DFT results

compound, case, method, remark, ¹⁷O NMR quadrupolar coupling parameter C_Q [MHz], electric-field-gradient (EFG) asymmetry η
amorphous InGaZnO4 generated with a cooling rate of 270 K/ps, "O atom (bonded to 3 In and 1 Ga; 2.52 Å from the defect) at an O vacancy holding one H (charge +1; as H on metal; the missing O was bonded to 2 In, 1 Ga and 1 Zn; nearest metals In at 2.0 Å, Zn at 2.2 Å, In at 2.8 Å, Ga at 3.3 Å and Ga at 3.5 Å)", r²SCAN, such values missed their lab check; a learned potential made the glass; includes a lasting rearrangement of the glass, -2.25, 0.76